Computed values

According to PBE, tetragonal MnPt3Si (manganese platinum silicide) (P4/nmm) has a magnetic moment per atom of 0.0 μ_B/atom.

At the r2SCAN+U+rVV10 level, monoclinic NbVBr6 (niobium vanadium bromide) (C2) (remark: the magnetic order is undecided) shows a magnetic moment per atom of 0.0 μ_B/atom.

According to r2SCAN+rVV10, monoclinic Be2H(NH2)Br2 (C2) has a magnetic moment per atom of 0.0 μ_B/atom.

According to PBE, hexagonal Ti5In3Ga intermetallic (P63/mcm) has a magnetic moment per atom of 0.0 μ_B/atom.

At the PBE level, orthorhombic Ta3SiB5 (Cmcm) shows a magnetic moment per atom of 0.0 μ_B/atom.

According to PBE, tetragonal Ta4Pt5Si4 (tantalum platinum silicide) (I4/m) has a magnetic moment per atom of 0.0 μ_B/atom.

According to r²SCAN, tetragonal Ac2Ir2In intermetallic (P4/mbm) has a magnetic moment per atom of 0.0 μ_B/atom.

At the r2SCAN+U level, Na2NiOsO6 (P21/c) shows a magnetic moment per atom of 0.0 μ_B/atom.

At the HSEsol level, NiAs-type MgPo shows a magnetic moment per atom of 0.0 μ_B/atom.

At the r²SCAN level, hexagonal ZrMn6Sn4Ge2 (zirconium manganese tin germanide) (P6/mmm) shows a magnetic moment per atom of 0.0 μ_B/atom.

At the r2SCANh level, ilmenite MgSnO3 shows a magnetic moment per atom of 0.0 μ_B/atom.

According to r²SCAN, hexagonal WRuB4 (tungsten ruthenium boride) (P-6m2) has a magnetic moment per atom of 0.0 μ_B/atom.

According to PBE, cubic Eu2HfZrO6 (europium hafnium zirconium oxide) (Fm-3m) has a magnetic moment per atom of 1.4 μ_B/atom.

According to r²SCAN, NiPdTe (P4/nmm) has a magnetic moment per atom of 0.0 μ_B/atom.

According to r2SCAN+rVV10, triclinic Pd2BrCl3 (P-1) has a magnetic moment per atom of 0.0 μ_B/atom.

At the r2SCAN+rVV10 level, monoclinic PdS2Br6 (C2) shows a magnetic moment per atom of 0.0 μ_B/atom.

At the r2SCAN+rVV10 level, MgBeZnAs2 (P3m1) shows a magnetic moment per atom of 0.0 μ_B/atom.

At the r2SCAN+U+rVV10 level, MnTeBr6 (R3) (remark: the magnetic order is undecided) shows a magnetic moment per atom of 0.0 μ_B/atom.

At the r²SCAN level, hexagonal NbS (niobium sulfide) (P-6m2) shows a magnetic moment per atom of 0.0 μ_B/atom.

At the r²SCAN level, monoclinic YbUTa3Ge4 (ytterbium uranium tantalum germanide) (P21) shows a magnetic moment per atom of 0.0 μ_B/atom.

At the r²SCAN level, rhombohedral CuCr2Se3Br (R-3m) shows a magnetic moment per atom of 0.9 μ_B/atom. In experiments on CuCr2Se3Br (phase not stated), the saturation moment per atom is 0.749 μB (4 K, at 10 kOe).

According to PBE, orthorhombic Y2NHCl2 (Ibam) has a magnetic moment per atom of 0.0 μ_B/atom.

At the r²SCAN level, Th2MnSi5 (Amm2) shows a magnetic moment per atom of 0.0 μ_B/atom.

At the r²SCAN level, orthorhombic UO3 (uranium oxide) (Cmmm) shows a magnetic moment per atom of 0.0 μ_B/atom.

At the PBE0 level, tetragonal TlAlF6 (thallium aluminum fluoride) (P4122) shows a magnetic moment per atom of 0.0 μ_B/atom.

At the r²SCAN level, monoclinic Tl2Te3 (thallium telluride) (C2/c) shows a magnetic moment per atom of 0.0 μ_B/atom.

At the PBEsol level, hexagonal Zr2TiCu3 intermetallic (P63/mmc) shows a magnetic moment per atom of 0.0 μ_B/atom.

At the PBE level, tetragonal MnO (manganese oxide) (I-4m2) shows a magnetic moment per atom of 0.0 μ_B/atom.

At the PBE level, rhombohedral Ag2TiTeO6 (R3) shows a magnetic moment per atom of 0.0 μ_B/atom.

According to r²SCAN, hexagonal PaNiGa intermetallic (P-62m) has a magnetic moment per atom of 0.2 μ_B/atom.

According to PBE, cubic Nb6RhSb (niobium rhodium antimonide) (Pm-3) has a magnetic moment per atom of 0.0 μ_B/atom.

At the r²SCAN level, orthorhombic ThFe2Al3 intermetallic (Cmmm) shows a magnetic moment per atom of 0.0 μ_B/atom.